Computed values

InNi2Sc [No. 225], Ta_Sc center, 1 in 8 | HSE06 | density of states within about 0.4 eV of the Fermi level 0.467 states/eV per atom
BiSbAs2 [Pm] | HSE06 | density of states within about 0.4 eV of the Fermi level 0.087 states/eV per atom
Heusler NbCo2Al [Fm-3m], Cu substituting for Co, 6.25% Cu | r2SCAN+rVV10 | density of states within about 0.4 eV of the Fermi level 0.273 states/eV per atom | spin polarisation near the Fermi level 33.86 % | net spin moment of the cell 16.35 μB | largest spin moment on one atom 1.284 μB
Ga6Cu4La [No. 187], Pb_Ga center (12-fold site), 1 in 18 | r2SCAN-L | density of states within about 0.4 eV of the Fermi level 0.333 states/eV per atom
Ni8Co4Fe [No. 12] | PBEsol | density of states within about 0.4 eV of the Fermi level 1.140 states/eV per atom | spin polarisation near the Fermi level -62.22 % | largest spin moment on one atom 2.643 μB
Ga4Pt4La3 [No. 71] | mBEEF | density of states within about 0.4 eV of the Fermi level 0.644 states/eV per atom
Ir3PtGe4 [Pm], Cu substituting for Ir (site 1 of 3), 1 in 12 | GAM | density of states within about 0.4 eV of the Fermi level 0.257 states/eV per atom
La4GeAsS2 [P2/m], neutral S vacancy (site 2 of 2), 32-atom cell | LDA | density of states within about 0.4 eV of the Fermi level 0.384 states/eV per atom
Cu5Pd [No. 65] | HISS | density of states within about 0.4 eV of the Fermi level 0.210 states/eV per atom
Ti6CN [No. 163], V_N (q = 0) center, 48-atom cell | HSE06 | density of states within about 0.4 eV of the Fermi level 0.559 states/eV per atom
Al3Pd2Ba [No. 191] | HISS | density of states within about 0.4 eV of the Fermi level 0.521 states/eV per atom
NiRuSr2Si2 [No. 115] | r2SCAN+rVV10 | density of states within about 0.4 eV of the Fermi level 0.496 states/eV per atom
In2Au2Pd3 [No. 166], Co_Au center, 1 in 8 | r2SCAN | density of states within about 0.4 eV of the Fermi level 0.343 states/eV per atom | spin polarisation near the Fermi level -4.86 % | net spin moment of the cell 2.069 μB | largest spin moment on one atom 2.059 μB
Fe2Mn5Cr [No. 139], Fe_Mn (q = 0) center (next to 2 Cr, 4 Fe and 6 Mn), 32-atom cell | r2SCAN+rVV10 (remark: doubtful: the cell may not be fully relaxed) | density of states within about 0.4 eV of the Fermi level 0.840 states/eV per atom
Ti3SiO [No. 63] | PBEsol | density of states within about 0.4 eV of the Fermi level 0.533 states/eV per atom
Pt8Nb [No. 139], O_i (q = 0) center, 27-atom cell | HISS | density of states within about 0.4 eV of the Fermi level 0.530 states/eV per atom
Ge4C [No. 2], As_Ge center (site 4 of 4), 1 in 24 | HSE06 | density of states within about 0.4 eV of the Fermi level 0.095 states/eV per atom
TmAuSn [F-43m] | r2SCAN | density of states within about 0.4 eV of the Fermi level 1.706 states/eV per atom | spin polarisation near the Fermi level -81.52 % | largest spin moment on one atom 1.633 μB
Fe6AlGe [P4/mmm], Si substituting for Ge, 1 in 4 | r2SCAN | density of states within about 0.4 eV of the Fermi level 0.455 states/eV per atom | spin polarisation near the Fermi level -11.59 % | net spin moment of the cell 58.8 μB | largest spin moment on one atom 2.639 μB
Tl3Sr5 [No. 69], V_Tl (q = 0) center (10-fold site), 32-atom cell | PBEsol | density of states within about 0.4 eV of the Fermi level 1.112 states/eV per atom
W3NbCN3 [No. 8], Mo_W center (next to 1 C and 5 N), 1 in 9 | r2SCAN+SOC | density of states within about 0.4 eV of the Fermi level 0.354 states/eV per atom
GaRh2Ta [No. 123], Rh_Ta (q = 0) center, 32-atom cell | r2SCAN | density of states within about 0.4 eV of the Fermi level 0.463 states/eV per atom
Al2AuZr [No. 123] | r2SCAN+D3(BJ)+SOC | density of states within about 0.4 eV of the Fermi level 0.369 states/eV per atom
PdPt3Co4 [No. 123] | LDA | density of states within about 0.4 eV of the Fermi level 1.287 states/eV per atom | spin polarisation near the Fermi level -59.58 % | largest spin moment on one atom 1.826 μB
Sn2Au [No. 15] | PBEsol | density of states within about 0.4 eV of the Fermi level 0.423 states/eV per atom
Sn2CoTa6 [No. 157], H_i (q = 0) center, 27-atom cell | LDA | density of states within about 0.4 eV of the Fermi level 0.645 states/eV per atom
FeTa4P [No. 124], P_Fe (q = 0) center, 24-atom cell | r2SCAN+rVV10 | density of states within about 0.4 eV of the Fermi level 0.665 states/eV per atom
AlPd5Pt2 [No. 55] | HSE06 | density of states within about 0.4 eV of the Fermi level 0.709 states/eV per atom
PuPt2 [Fd-3m], Al substituting for Pt, 1 in 16 | r2SCAN | density of states within about 0.4 eV of the Fermi level 1.139 states/eV per atom | spin polarisation near the Fermi level 70.87 % | net spin moment of the cell 43.02 μB | largest spin moment on one atom 5.239 μB
AlAg2La8 [No. 12] | r2SCAN | density of states within about 0.4 eV of the Fermi level 1.006 states/eV per atom
Zr3AlC2 MAX phase [P63/mmc] | HSE06 | density of states within about 0.4 eV of the Fermi level 0.217 states/eV per atom
Al6CuNi3 [No. 156], Ga_Al center (site 1 of 6), 16.7% Ga | r2SCAN | density of states within about 0.4 eV of the Fermi level 0.213 states/eV per atom